[r2SCAN+rVV10] Hf-doped CaTiO3 perovskite (5 Hf replacing Ti per 8 f.u.), one quasi-random cell, stress-free, space group P1, pseudocubic axes a ≤ b ≤ c (remark: not checked against measurements; includes local shifts around the defects): average a-axis polar displacement of titanium atoms = 0.000 Å, mean polar off-centring of titanium along the b axis = 0.074 Å, average polar displacement of Ti along c = 0.073 Å
[harmonic transition-state theory on r2SCAN+rVV10//rev-vdW-DF2] CCHCHCC* → CCHCHC* + C* on Rh(211) (remark: the same calculation in rev-vdW-DF2 missed its lab check on barriers; the slab's lower magnetic state isn't used): log10 of the forward rate constant in s⁻¹ at 200 °C = -0.4, log10 of the forward rate constant in s⁻¹ at 300 °C = 2.0, log10 of the forward rate constant in s⁻¹ at 400 °C = 3.7, log10 of the site-normalized backward rate constant in s⁻¹ at unit coverages, 300 °C = -2.3
[B2GP-PLYP-D3(BJ)//ωB97X-D3(BJ)] electron-impact dissociative attachment of HfOBr gas forming HfO and Br⁻ (remark: not checked against measurements): thermochemical threshold at 0 K = 0.41 eV
[detailed balance with unit sticking on RPBE//rev-vdW-DF2] CH2CCHCCH adsorbed on the Al-terminated RuAl(100) surface (remark: the same calculation in rev-vdW-DF2 missed its lab check on binding energies): log10(kd/s⁻¹) for desorption at 200 °C = 1.5, log10(kd/s⁻¹) for desorption at 300 °C = 4.7, log10(kd/s⁻¹) for desorption at 400 °C = 7.0